At the r²SCAN+rVV10 level, Pd3P2Se6S2 in P-3m1, No. 164 shows an average on-site force constant of Pd of 184 N/m, an average on-site force constant of P of 335 N/m, an average on-site force constant of Se of 152 N/m and an average on-site force constant of S of 164 N/m.
According to DFT-r2SCAN, CaMoN3 in C2/m, No. 12 has an average on-site force constant of Ca of 105 N/m, an average on-site force constant of Mo of 561 N/m and an average on-site force constant of N of 264 N/m.
At the DFT-r2SCAN level, AgCd2AlS4 in I-42m, No. 121 shows an average on-site force constant of Ag of 41 N/m, an average on-site force constant of Cd of 95 N/m, an average on-site force constant of Al of 201 N/m and an average on-site force constant of S of 140 N/m.
At the r²SCAN+U level, Ca2AlCrO5 in Ima2 shows an average on-site force constant of Ca of 135 N/m, an average on-site force constant of Al of 446 N/m, an average on-site force constant of Cr of 382 N/m and an average on-site force constant of O of 223 N/m.
At the r²SCAN+rVV10 level, Mg3MnTe4 in Pmn21, No. 31 shows an average on-site force constant of Mg of 79 N/m, an average on-site force constant of Mn of 88 N/m and an average on-site force constant of Te of 95 N/m.
According to r²SCAN+U, NiPtO4 in Cmmm, No. 65 has an average on-site force constant of Ni of 255 N/m, an average on-site force constant of Pt of 740 N/m and an average on-site force constant of O of 253 N/m.
According to r²SCAN+rVV10, AgGaGeSe4 in I-4, No. 82 has an average on-site force constant of Ag of 54 N/m, an average on-site force constant of Ga of 149 N/m, an average on-site force constant of Ge of 211 N/m and an average on-site force constant of Se of 130 N/m.
According to DFT-r2SCAN, CaB2O2(OH)4 in C2/c, No. 15 has an average on-site force constant of Ca of 120 N/m, an average on-site force constant of H of 273 N/m, an average on-site force constant of B of 525 N/m and an average on-site force constant of O of 443 N/m.
At the r²SCAN+U level, beta1-K2UF6 shows an average on-site force constant of K of 50 N/m, an average on-site force constant of U of 371 N/m and an average on-site force constant of F of 89 N/m.
According to DFT-r2SCAN, Mg3Mo2Al18 in Fd-3m, No. 227 has an average on-site force constant of Mg of 48 N/m, an average on-site force constant of Mo of 258 N/m and an average on-site force constant of Al of 108 N/m.
According to DFT-r2SCAN, Mn4GaAl in P-1 has an average on-site force constant of Mn of 105 N/m, an average on-site force constant of Ga of 108 N/m and an average on-site force constant of Al of 118 N/m.
According to r²SCAN+rVV10, Pt(NO3)2 in P21/c has an average on-site force constant of Pt of 444 N/m, an average on-site force constant of N of 891 N/m and an average on-site force constant of O of 408 N/m.
According to DFT-r2SCAN, skutterudite CoAs3 has an average on-site force constant of Co of 267 N/m and an average on-site force constant of As of 191 N/m.
At the DFT-r2SCAN level, CaAs2O6 in P-31m, No. 162 shows an average on-site force constant of Ca of 116 N/m, an average on-site force constant of As of 608 N/m and an average on-site force constant of O of 282 N/m.
According to r²SCAN+U, MnFe(PO4)2 in Pmn21, No. 31 has an average on-site force constant of Mn of 304 N/m, an average on-site force constant of Fe of 256 N/m, an average on-site force constant of P of 969 N/m and an average on-site force constant of O of 347 N/m.
At the DFT-r2SCAN level, LaPtGa in Pnma, No. 62 shows an average on-site force constant of La of 95 N/m, an average on-site force constant of Pt of 76 N/m and an average on-site force constant of Ga of 89 N/m.